Simulation summary

| compound | symmetry | case | functional | density of states within about 0.2 eV of the Fermi level [states/eV per atom] |
|---|---|---|---|---|
| tetragonal Y4Sn2N | #139 | cell parameters taken from Y4Ge2N | HSE06 | 0.621 |